DFT results

In experiments on Li3N (P6/mmm), the density is 1.28 g/cm³.
Task: estimate the DFT-r2SCAN result for Li3N (P6/mmm).
Answer: theoretical density 1.33 g/cm3 and cohesion energy 2.83 eV/atom

Task: estimate the DFT-r2SCAN result for Ga$_3$IrSr (I4mm).
Answer: magnetic moment 0.0 μB per atom

Task: estimate the DFT-r2SCAN result for Rb$_4$PrBiI$_{10}$O$_{30}$ (C2).
Answer: theoretical density 5.03 g/cm3 and signed distance to the hull of all other phases (positive above) 0 meV per atom

Task: estimate the RPBE result for the (0001) Ni$_4$LuB surface (P6/mmm).
Answer: E$_{ad}$ of H using RPBE -0.71 eV